Simulation summary

Task: estimate the HSE06-D3(BJ)//r2SCAN+rVV10 result for the etch step (*O)3Si(CH3) + HF(g) + H2O(g) → (*O)2SiF(CH3) + *OH + H2O(g) (HF breaking the Si-O back bond, with H2O as the proton's relay) on amorphous SiO2 with 4.1 Si-CH3 per nm² (at the Si that starts bonded to O at 1.61, O at 1.64, O at 1.66 and C at 1.84 Å, whose 1.66 Å bond breaks, 1.45 nm² cell) (remark: not checked against measurements; a better way to the gas may need less; may include the release of crowding strain; one patch of a glass that a learned potential made; one site of one small amorphous model).
Answer: desorption energy of the gaseous product 0.65 eV